Calculated properties

compound, case, functional, Ge-O distance at the transition state (a bond that the reaction forms) [Å], N-H distance at the transition state (a bond that the reaction forms) [Å], H-H distance at the transition state (a bond that the reaction forms) [Å], scissile O–H bond length in the transition structure [Å], scissile N–H bond length in the transition structure [Å], scissile Ge–H bond length in the transition structure [Å]
H-terminated Ge(111) (one H per surface Ge atom), "etch step (*Ge)3GeH + H2O(g) + NH3(g) → (*Ge)3Ge(OH) + H2(g) + NH3(g) (H2O replacing H, with NH3 as the proton's relay), periodic slab with a lateral area of 1.25 nm²", r2SCAN+rVV10, 1.88, 1.03, 1.10, 1.85, 1.22, 1.81